First-principles data

When SnPb$_{3}$Te$_{4}$(100) surface (Pm-3m, cubic) (Pb$_{2}$Te$_{2}$ termination above PbSnTe$_{2}$, from the bulk band edges) is calculated with HSE06 hybrid DFT, the electron affinity χ is 3.5 eV.
We ran r2SCAN with HSE06 band edges on a V$_{\mathrm{Hf}}$ center in Hf$_{2}$N$_{2}$S (P-3m1, trigonal) (in the growth that favours it most) and found that its defect formation energy E^f for a mid-gap Fermi level is 5.62 eV.
When a N$_{\mathrm{O}}$ center in Sr$_{7}$ZrB$_{6}$O$_{18}$ (R-3, rhombohedral) (site 18f at 0.04 0.16 0.38) is calculated with r2SCAN with HSE06 band edges, the ZPL position for electron capture by a center of charge 0 is 3.61 eV, the relaxation energy for electron capture in charge state 0 is 1.27 eV, the mean phonon energy E$_{ph}$ for capture of an electron by the 0 charge state is 77 meV, the HR factor S, lower limit (e⁻ capture, charge state 0) is 16.6, the classical NMP barrier (e⁻ capture, initial charge state 0) is 1.07 eV and the E$_{em}$ (radiative e⁻ capture, initial charge 0) is 2.33 eV.
We ran HSE06 hybrid DFT on Sb$_{\mathrm{Si}}$-P$_{\mathrm{Ge}}$ in zinc-blende Si$_{0.5}$Ge$_{0.5}$ (F-43m, cubic) (an ordered alloy) (remark: P_Ge–Sb_Si(+2) can rearrange into a lower defect) and found that its pairing energy (isolated defects minus complex) for (P$_{\mathrm{Ge}}$-Sb$_{\mathrm{Si}}$)$^{••}$ from P$_{\mathrm{Ge}}^{•}$ + Sb$_{\mathrm{Si}}^{•}$ is -0.53 eV.
We ran HSE06 hybrid DFT on C$_{\mathrm{i}}$-Zn$_{\mathrm{Si}}$ in Si (remark: Zn_Si–C_i(0) can rearrange into a lower defect; Zn_Si–C_i(0) has rearranged away from the named sites; the host may rearrange around Zn_Si–C_i(0); Zn_Si–C_i can rearrange into a lower defect) and found that its pairing energy (isolated defects minus complex) for (Zn$_{\mathrm{Si}}$-C$_{\mathrm{i}}$)$^{×}$ from Zn$_{\mathrm{Si}}$′ + C$_{\mathrm{i}}^{•}$ is 1.73 eV.
We ran r2SCAN meta-GGA on a neutral V$_{\mathrm{O}}$ center in Ir$_{3}$RuO$_{8}$ (Immm, orthorhombic) (site 4j at 0.5 0 0.31, O-rich) and found that its defect formation enthalpy ΔH$_{f}$ is 3.7 eV.
When AlGaCu$_{2}$Se$_{2}$S$_{2}$(11-1) surface (C2, monoclinic) (Cu termination above Se, from the bulk band edges) is calculated with HSE06 hybrid DFT, the ionisation energy is 5.9 eV.
We ran r2SCAN meta-GGA on the (010) surface of Na4AuTl (Fmmm) (ending in half a plane of Na2Tl2 over 3 Na) and found that its surface energy is 0.5 J/m^2.
When Si vacancy in Mg2SnSiAs4 (I-4) is calculated with r2SCAN+rVV10 with HSE06 band edges, the zero-phonon line energy E$_{ZPL}$ for capture of a hole by the defect with charge -2 is 1.35 eV, the d$_{FC}$ (hole capture, initial charge state -2) is 0.64 eV, the peak photon energy emitted if hole capture by the -2 charge state is radiative is 0.71 eV and the PL FWHM (300 K, hole capture, initial charge -2) is 0.43 eV.
When Al$_{4}$CuPdY$_{2}$(102) surface (Amm2, orthorhombic) (half a plane of Y termination above Y, Al and CuAl) is calculated with r2SCAN meta-GGA, the electron work function is 2.9 eV.
When Ag$_{5}$SiO$_{4}$(100) surface (Pnnm, orthorhombic) (2 Ag termination above Ag$_{2}$O) is calculated with r2SCAN meta-GGA, the Δz of surface Ag (positive away from the slab center) is -0.41 Å.
We ran r2SCAN+rVV10 with HSE06 band edges on Ga vacancy in MgGa2SnAs4 (I-42m) (in the growth that favours it most) (remark: further charges may be stable) and found that its defect formation energy of the +1 charge state for E$_{F}$ at the valence band edge is 1.34 eV, its defect formation energy of the 0 charge state for E$_{F}$ at the valence band edge is 2.17 eV, its defect formation energy of the -1 charge state for E$_{F}$ at the valence band edge is 2.98 eV, its defect formation energy of the -2 charge state for E$_{F}$ at the valence band edge is 3.80 eV and its defect formation energy of the -3 charge state for E$_{F}$ at the valence band edge is 4.72 eV.